{"formula": "hexagonal WC", "sg": "P-6m2", "xc": "vdW-DF-cx", "density of electronic states g(E) within roughly 0.4 eV on either side of the Fermi level [states/eV per atom]": 0.166}
{"formula": "NbMoSn2S8", "sg": "Pmm2", "case": "neutral Mo-on-Sn antisite (site 1 of 2), 24-atom cell", "xc": "hybrid DFT (HSE06)", "density of electronic states g(E) within roughly 0.4 eV on either side of the Fermi level [states/eV per atom]": 0.282}
{"formula": "Au4In5Sn3", "sg": "I-42m, no. 121", "xc": "BEEF-vdW", "density of electronic states g(E) within roughly 0.4 eV on either side of the Fermi level [states/eV per atom]": 0.344}
{"formula": "BiAs3", "sg": "R-3m", "xc": "HLE17", "density of electronic states g(E) within roughly 0.4 eV on either side of the Fermi level [states/eV per atom]": 0.170}
{"formula": "YTiCu5Pd", "sg": "Pmm2, no. 25", "xc": "DFT-LDA", "density of electronic states g(E) within roughly 0.4 eV on either side of the Fermi level [states/eV per atom]": 0.604}
{"formula": "BaSr2RuSb2O6", "sg": "P3m1", "xc": "OFR2", "density of electronic states g(E) within roughly 0.4 eV on either side of the Fermi level [states/eV per atom]": 0.335}
{"formula": "Sr2NiPt5Ga8", "sg": "Imma, no. 74", "case": "far configuration", "xc": "DFT (PBEsol)", "density of electronic states g(E) within roughly 0.4 eV on either side of the Fermi level [states/eV per atom]": 0.442, "defect pairing energy (negative when pairing is favourable) [eV]": -0.026}
{"formula": "Ca6RhPt", "sg": "P-31c, no. 163", "xc": "DFT (PBEsol)", "density of electronic states g(E) within roughly 0.4 eV on either side of the Fermi level [states/eV per atom]": 0.555}
{"formula": "hafnium indium carbide MAX phase", "sg": "P63/mmc, no. 194", "case": "neutral In vacancy, 32-site supercell", "xc": "DFT (PBEsol)", "density of electronic states g(E) within roughly 0.4 eV on either side of the Fermi level [states/eV per atom]": 0.379}
{"formula": "TiHg2Cd", "sg": "P4/mmm, no. 123", "xc": "DFT (PBEsol)", "density of electronic states g(E) within roughly 0.4 eV on either side of the Fermi level [states/eV per atom]": 0.823, "degree of spin polarisation around EF [%]": -2.33, "largest atomic spin magnetic moment [Bohr magnetons]": 0.391}
{"formula": "HfTi15Zn8N8", "sg": "P3m1", "xc": "DFT (PBEsol)", "density of electronic states g(E) within roughly 0.4 eV on either side of the Fermi level [states/eV per atom]": 0.537}
{"formula": "Sc5Co2As", "sg": "Fmmm, no. 69", "case": "substitutional Ge impurity at the As site, on 1 of 4 sublattice sites", "xc": "hybrid DFT (HSE06)", "density of electronic states g(E) within roughly 0.4 eV on either side of the Fermi level [states/eV per atom]": 0.690}